{"formula": "polar Pca2₁ phase of HfO₂ with 6.25 cat.% C", "case": "zero stress, single Hf₃₀C₂O₆₄ SQS, single domain, axis 1 ∥ long axis, axis 3 ∥ P (fluorite reference)", "xc": "r²SCAN+rVV10", "remark": "not checked against measurements", "d33 piezoelectric coefficient [pm/V]": -0.5, "d31 piezoelectric coefficient [pm/V]": -2.7, "d32 piezoelectric coefficient [pm/V]": -1.8, "d15 piezoelectric coefficient [pm/V]": -2.5, "d24 piezoelectric coefficient [pm/V]": 6.0, "effective piezoelectric coefficient d33,f of a clamped film along c [pm/V]": -1.87}
{"formula": "polar o-phase of Hf₀.₅Zr₀.₅O₂ (Pca2₁)", "case": "zero stress, single Hf₁₆Zr₁₆O₆₄ SQS, single domain, axis 1 ∥ long axis, axis 3 ∥ P (fluorite reference)", "xc": "DFT-LDA", "remark": "not checked against measurements", "d33 piezoelectric coefficient [pm/V]": -3.0, "d31 piezoelectric coefficient [pm/V]": -1.1, "d32 piezoelectric coefficient [pm/V]": -2.3, "d15 piezoelectric coefficient [pm/V]": -1.8, "d24 piezoelectric coefficient [pm/V]": 8.1, "effective piezoelectric coefficient d33,f of a clamped film along c [pm/V]": -4.16}
{"formula": "Pca2_1 ZrO₂:(Y,Ga) with 3.12% Y and 3.12% Ga on the cation sublattice and 1.56% charge-compensating V_O on the O sublattice", "case": "zero stress, single Zr₃₀YGaO₆₃ SQS, single domain, axis 1 ∥ long axis, axis 3 ∥ P (fluorite reference)", "xc": "DFT-LDA", "remark": "not checked against measurements", "d33 piezoelectric coefficient [pm/V]": -2.9, "d31 piezoelectric coefficient [pm/V]": 2.1, "d32 piezoelectric coefficient [pm/V]": -3.6, "d15 piezoelectric coefficient [pm/V]": 0.3, "d24 piezoelectric coefficient [pm/V]": 13.0, "effective piezoelectric coefficient d33,f of a clamped film along c [pm/V]": -3.57}
{"formula": "wurtzite Al0.67Sc0.33N with Zn on 2.08% of the cation sites and O on 2.08% of the anion sites", "case": "stress-free, one quasi-random Al31Sc16ZnN47O cell, single domain", "xc": "GGA-PBEsol", "remark": "the same calculation in r2SCAN+rVV10 missed its lab check", "d33 piezoelectric coefficient [pm/V]": 36.9, "d31 piezoelectric coefficient [pm/V]": -12.8, "d15 piezoelectric coefficient [pm/V]": -2.8, "effective piezoelectric coefficient d33,f of a clamped film along c [pm/V]": 17.31}
{"formula": "Ca-Sn co-doped wurtzite GaN with 25% Ca and 25% Sn on the cation sites", "case": "cell and ions relaxed to zero stress, one Ga₂₄Ca₁₂Sn₁₂N₄₈ SQS cell, single ferroelectric domain", "xc": "HSE", "remark": "the same calculation in r2SCAN+rVV10 missed its lab check", "d33 piezoelectric coefficient [pm/V]": 8.8, "d31 piezoelectric coefficient [pm/V]": -4.0, "d15 piezoelectric coefficient [pm/V]": -4.9, "effective piezoelectric coefficient d33,f of a clamped film along c [pm/V]": 5.44}
{"formula": "Zn-Sn co-doped wurtzite GaN with 12.5% Zn and 12.5% Sn on the cation sites", "case": "cell and ions relaxed to zero stress, one Ga₃₆Zn₆Sn₆N₄₈ SQS cell, single ferroelectric domain", "xc": "GGA-PBEsol", "remark": "the same calculation in r2SCAN+rVV10 missed its lab check; the gap is narrow, which makes responses unsure", "d33 piezoelectric coefficient [pm/V]": 3.7, "d31 piezoelectric coefficient [pm/V]": -1.9, "d15 piezoelectric coefficient [pm/V]": -4.0, "effective piezoelectric coefficient d33,f of a clamped film along c [pm/V]": 2.66}
{"formula": "polar orthorhombic (Pca21) HfO2 with Zr on 50% of the cation sites", "case": "stress-free, one quasi-random Hf16Zr16O64 cell, single domain, axis 1 the long one and 3 along the polarization as counted from fluorite", "xc": "r²SCAN+rVV10", "remark": "not checked against measurements", "d33 piezoelectric coefficient [pm/V]": -2.4, "d31 piezoelectric coefficient [pm/V]": -2.4, "d32 piezoelectric coefficient [pm/V]": -2.4, "d15 piezoelectric coefficient [pm/V]": -2.5, "d24 piezoelectric coefficient [pm/V]": 7.3, "effective piezoelectric coefficient d33,f of a clamped film along c [pm/V]": -3.89}
{"formula": "Ga-Gd co-doped wurtzite AlN with 8.33% Ga and 8.33% Gd on the cation sites", "case": "cell and ions relaxed to zero stress, one Al₄₀Ga₄Gd₄N₄₈ SQS cell, single ferroelectric domain", "xc": "HSE", "remark": "the same calculation in r2SCAN+rVV10 missed its lab check", "d33 piezoelectric coefficient [pm/V]": 6.3, "d31 piezoelectric coefficient [pm/V]": -2.6, "d15 piezoelectric coefficient [pm/V]": -3.7, "effective piezoelectric coefficient d33,f of a clamped film along c [pm/V]": 4.48}